First-principles data

* Hf2Mn2Al (space group P4/mbm): r2SCAN meta-GGA abs(m$_{spin}$) on Hf (SOC) 0.26 Bohr magnetons, abs(m$_{spin}$) on Mn (SOC) 3.07 Bohr magnetons, total spin magnetization with SOC 5.19 μB per formula unit
* CoPtO$_4$ (space group P2$_1$/c, #14): r2SCAN+U abs(m$_{spin}$) on Pt (SOC) 0.21 Bohr magnetons, abs(m$_{spin}$) on O (SOC) 0.12 Bohr magnetons, total spin magnetization with SOC 0.92 μB per formula unit
* Cs2RbHg3F12 (space group C2): r2SCAN meta-GGA abs(m$_{spin}$) on Hg (SOC) 0.25 Bohr magnetons
* IrWSe4 (space group Cm): r2SCAN+rVV10 abs(m$_{spin}$) on W (SOC) 0.42 Bohr magnetons
* AgIrTeO$_6$ (space group P$\bar{3}$1c, #163): r2SCAN meta-GGA abs(m$_{spin}$) on Ir (SOC) 0.56 Bohr magnetons
* SnV$_2$Cl$_6$ (space group C2/m, #12): r2SCAN+U+rVV10 abs(m$_{spin}$) on V (SOC) 2.49 Bohr magnetons
* RbIn2NpCl6 (space group R3): r2SCAN+U abs(m$_{spin}$) on Np (SOC) 3.56 Bohr magnetons, total spin magnetization with SOC 3.88 μB per formula unit
* fluorite neptunium dioxide: r2SCAN+U abs(m$_{spin}$) on Np (SOC) 2.57 Bohr magnetons, total spin magnetization with SOC 2.87 μB per formula unit
* ScZrTi$_2$Sb$_2$ (space group I4mm, #107): r2SCAN meta-GGA abs(m$_{spin}$) on Ti (SOC) 0.77 Bohr magnetons
* Hg$_3$CrO$_2$F$_6$ (space group R$\bar{3}$m, #166): r2SCAN+U+rVV10 abs(m$_{spin}$) on Cr (SOC) 1.73 Bohr magnetons, total spin magnetization with SOC 2.01 μB per formula unit
* Ra$_2$CuO$_3$ (space group Immm, #71): r2SCAN+U abs(m$_{spin}$) on Cu (SOC) 0.48 Bohr magnetons
* pyrochlore-type Am$_2$Zr$_2$O$_7$: r2SCAN meta-GGA abs(m$_{spin}$) on Am (SOC) 5.25 Bohr magnetons, total spin magnetization with SOC 11.70 μB per formula unit